Simulation summary

Task: estimate the PBEsol result for an antimony dopant on a germanium site in Cu2GeS2Se (space group No. 44) (1-in-5 replacement).
Answer: density of states within about 0.4 eV of the Fermi level 0.218 states/eV per atom

Q: What does HSEsol give for CdZnGeO4 (space group No. 24)?
A: The computed widest gap near the Fermi level is 3.168 eV and the computed gap between filled and empty levels is 3.168 eV.

Task: estimate the r²SCAN result for a neutral tantalum vacancy defect in tantalum copper germanide (TaCuGe2) (space group No. 129) (cell size N_atoms = 32).
Answer: mean outward shift of the defect site's first shell of neighbours -0.045 Å and largest shift of a host atom 0.078 Å

Q: What does r²SCAN give for intermetallic Ba2Ca2ZnCd (space group No. 6)?
A: The computed band gap is 0.00 eV.

Task: estimate the HISS result for RaFAt (space group No. 129).
Answer: computed smallest direct gap 4.376 eV

Task: estimate the PBEsol result for the (101) surface plane of calcium iron silicide (CaFe2Si2) (space group No. 139) (10.8 Å thick layer).
Answer: surface energy 2.01 J/m²

Task: estimate the mBEEF result for a gold dopant on a palladium site (next to 3 Ga, 4 Pd, 3 Sc and 1 Zr) in intermetallic ScZrPd4Ga2 (space group No. 187) (1-in-16 replacement) (remark: doubtful: it includes the strain energy of another functional's geometry).
Answer: substitution energy 0.29 eV

Q: What does PBEsol give for the (010) surface of In3Al2N3P2 (space group Cm) (3.6 Å film)?
A: The surface energy is 0.71 J/m².

Q: What does r²SCAN give for the intermetallic Ba2Pt2Al(10-10) surface (space group No. 166) (3.8 Å thick layer) (remark: doubtful: the cells may differ in a second way, such as a distortion that only some of them made, so their differences needn't come from the stated change)?
A: The density of states within about 0.2 eV of the Fermi level is 0.524 states/eV per atom.

Task: estimate the PBEsol result for Cd2Sn2PAs3 (space group No. 5).
Answer: shear modulus (Hill average) 24.75 GPa, Young's modulus (Hill average) 64.88 GPa, Poisson's ratio (Hill average) 0.311, longitudinal speed of sound in a polycrystal 4.060 km/s, transverse speed of sound in a polycrystal 2.127 km/s and elastic Debye temperature 235.4 K

Q: What does M06-SX give for a phosphorus dopant on an arsenic site in ScAsTe (space group No. 129) (1-in-8 replacement)?
A: The density of states within about 0.4 eV of the Fermi level is 0.220 states/eV per atom.

Task: estimate the HSE06 result for intermetallic Ca2IrZn6 (space group No. 164).
Answer: density of states within about 0.4 eV of the Fermi level 0.306 states/eV per atom

Q: What does r²SCAN give for intermetallic Mg3Ni2In2 (space group No. 166)?
A: The density of states within about 0.4 eV of the Fermi level is 0.346 states/eV per atom.

Q: What does r²SCAN+D3(BJ) give for a sheet of Eu3Bi2S4F4 (space group No. 139) (2 layers thick)?
A: The density of states within about 0.2 eV of the Fermi level is 1.068 states/eV per atom, the spin polarisation near the Fermi level is 88.77 % and the largest spin moment on one atom is 6.714 μB.

Q: What does r²SCAN give for Ba2Mg4GaSn3 (space group P-4m2)?
A: The lattice constant a is 4.830 Å and the lattice constant c is 12.21 Å.

Q: What does vdW-DF-C09 give for ZnCuO2 (space group P4/mmm) (remark: doubtful: the differences between the cells may be largely numerical noise or rounding)?
A: The bulk modulus is 210 GPa.